Simulation summary

cubic Hg$_{4}$SeS$_{3}$ in P-43m
functional: AM05
bulk modulus: 55 GPa

trigonal Ga$_{6}$P$_{5}$N in P31m
functional: DFT-PBEsol
bulk modulus: 95 GPa

monoclinic Bi$_{4}$Se$_{3}$SI$_{4}$ in Pm
functional: PET-MAD-S 1.6 (machine-learned potential)
bulk modulus: 13 GPa

cubic PdIr$_{3}$ in Pm-3m
functional: DFT-PBE
bulk modulus: 299 GPa

monoclinic Bi$_{3}$SbSe$_{3}$Te$_{3}$ in Pm
functional: PET-OMAD-S+D3(BJ) (machine-learned potential)
bulk modulus: 44 GPa

tetragonal InZn$_{3}$Se$_{3}$S in P4/mmm
functional: DFT-PBEsol
bulk modulus: 80 GPa

monoclinic Mo$_{3}$NbTa$_{4}$C$_{6}$ in Pm
functional: PET-OMat-S (machine-learned potential)
bulk modulus: 271 GPa

cubic MoIn$_{7}$ in Im-3m
functional: DFT-PBE
remark: not the ground state
bulk modulus: 48 GPa

Cd2Zn2Te3Se in R3m
functional: PET-OMAD-S (machine-learned potential)
bulk modulus: 46 GPa

orthorhombic Pt$_{2}$TiZrSi$_{2}$ in Pmn2$_{1}$
functional: DFT-PBE
bulk modulus: 186 GPa

aluminum arsenide
functional: DFT-PBE
bulk modulus: 67 GPa
expt.: bulk modulus 75.3 GPa

monoclinic Al$_{4}$As$_{3}$P in Pm
functional: PET-OMAD-S (machine-learned potential)
bulk modulus: 64 GPa